DFT-PBE predicts that a two-dimensional structure of Ga6SeS5 (remark: doubtful: the cell and its end members may not have kept one structure) has an enthalpy of mixing from the two-dimensional end members GaSe and GaS of the same structure type of 1.755 meV atom⁻¹.